Calculated properties

Formula  Symmetry  Theory  Result
NiSnF6  R-3  DFT-PBE  density ρ 4.32 g/cm³; formation energy with respect to competing phases -64 meV per atom; atomization energy per atom 4.04 eV atom⁻¹
Ba2PuTaO6  Fm-3m  DFT-HSE06  theoretical smallest valence-to-conduction band separation at the same k-point 1.97 eV
NbMn2N3  Cc  DFT-r2SCAN  current spin polarization P (maximized over direction) 0.0 %; maximum altermagnetic splitting ΔE_max 0.00 eV; mean altermagnetic band splitting 0.000 eV; energy gain of the most stable altermagnetic configuration over the lowest non-altermagnetic one -3.3 meV per magnetic atom
Li3Mg2Zr2B2  P-6m2  DFT-PBE  atomic volume 18.4 Å³/atom
AlBeV4Nb2  P4/mmm  DFT-r2SCAN  magnetic moment 0.00 μ_B/atom
Tl5Nb2S4Cl9  Immm  r2SCAN+rVV10  density ρ 5.37 g/cm³; formation energy with respect to competing phases -8 meV per atom; atomization energy per atom 3.73 eV atom⁻¹
Rb3AgO2  C2/c  DFT-r2SCAN  ΔHf -0.99 eV atom⁻¹
double perovskite CoSr2TeO6  -  r2SCAN+U  ΔHf -2.24 eV atom⁻¹
Co2FeV  Fm-3m  DFT-r2SCAN  magnetic moment 1.65 μ_B/atom
VRe2Mn  Fm-3m  DFT-r2SCAN  ΔHf -0.14 eV atom⁻¹
trinickel tellurate  R3  r2SCAN+U  FM stabilisation energy with both spin configurations on a common structure -11.0 meV per magnetic atom; Δ(E_AFM − EFM) per +1% volumetric strain 0.18 meV per magnetic atom; volume expansion with ferromagnetically aligned spins relative to antiferromagnetically aligned spins 0.05 %; FM/AFM ratio of local magnetic moment magnitudes 1.01; percentage loss of antiferromagnetic stabilisation energy (vs FM) under 1% tensile volumetric strain 1.7 %; E_↑↑ − E_↑↓ with the same cell and atomic positions for both spin configurations 11 meV per magnetic atom
Fe2MnLi3F12  Imm2  r2SCAN+U  atomic volume 10.8 Å³/atom
Sr3Li4Si2N6  C2/m  DFT-r2SCAN  atomic volume 12.2 Å³/atom
RhMnNa2P2  P4/nmm  DFT-r2SCAN  ΔHf -0.70 eV atom⁻¹
Fe2ZrSi2  I4/mmm  DFT-r2SCAN  bulk modulus B0 161 GPa
Ni3Co3ReW  P-6m2  DFT-r2SCAN  maximum atomic magnetic moment μ_max 1.40 μB; μ0M 0.00 T; Fermi-level spin polarization magnitude 0.0 %; ferromagnetic stabilization energy relative to the lowest competing magnetic order -51 meV per magnetic atom